Formula	System	Functional	Remark	Result
the transition state of the gas-phase addition OsO4 + CH3OH → OsO3(CH3O)(OH)	singlet path	ωB97X-D3(BJ)	-	r(H–O) for the bond being broken 1.30 Å; MBO(H–O) for the breaking bond 0.37; incipient Os–O bond distance 2.15 Å; MBO of the forming Os–O bond 0.52; incipient H–O bond distance 1.14 Å; MBO of the forming H–O bond 0.58
gas-phase reaction MoOF4 + Si(OOH)(OSiH3)3 → Mo(OOSi(OSiH3)3)(OH)F4	second reactant: a molecular model of a hydroperoxide; surface modeled: silica	ωB97X-D3(BJ)	the new group bends back onto the metal, which a surface may not allow	H–O distance in the product (broken bond) 3.27 Å
pre-reaction complex of the gas-phase protolysis Ta(CH₃O)₂(NH₂)₃ + NH₃ → Ta(CH₃O)(NH₂)₄ + CH₃OH	2S+1 = 1	ωB97X-D3(BJ)	-	distance between the H and O atoms that become bonded in the reaction 2.37 Å; H-O Mayer bond order (bond formed by the reaction) 0.00